## initially clean amorphous HfO$_{2}$ in which O is replaced by 2 Cl, 2.5 per square nanometre, recoil ejection of HfCl from the surface, one trajectory at a recoil energy of 19.79 eV, collective outward-normal kick to HfCl including bridging ligands, 3 Hf-O, 3 Hf-Cl and 1 Cl-Hf surface bonds, Hf 3.63 Å below the highest atom, 1.19 nm² cell, 0 K, departing species defined as the kicked atoms and any ligands hanging on them, excluding any that split off
r²SCAN molecular dynamics results
remark: may be off, as the trajectory didn't conserve energy well; a learned potential made the glass
rise of the departing fragment (at 130.42 fs): 3.51 Å
rise of the departing fragment (at 163.42 fs): 4.02 Å
rise of the departing fragment (at 211.41 fs): 4.51 Å
rise of the departing fragment (at 256.41 fs): 5.02 Å
rise of the departing fragment (at 315.03 fs): 5.51 Å
rise of the departing fragment (at 361.02 fs): 6.01 Å

## non-crystalline SiO$_{2}$ with free OH, rearranged, then with added HF at an areal density of 5.5 nm⁻², recoil ejection of SiF2 from the surface, single trajectory, 19.89 eV kick to the whole SiF$_{2}$ group along the outward normal (2 Si-O surface bonds, Si 2.10 Å below the topmost atom), 1.45 nm² cell at 0 K, fragment taken as the kicked atoms with the ligands they carried, less any lost on the way
r²SCAN molecular dynamics results
remark: a learned potential made the glass
rise of the departing fragment (at 7.09 fs): 0.53 Å
rise of the departing fragment (at 14.27 fs): 1.02 Å
rise of the departing fragment (at 22.92 fs): 1.54 Å
rise of the departing fragment (at 32.37 fs): 2.02 Å
rise of the departing fragment (at 44.34 fs): 2.55 Å
rise of the departing fragment (at 57.84 fs): 3.05 Å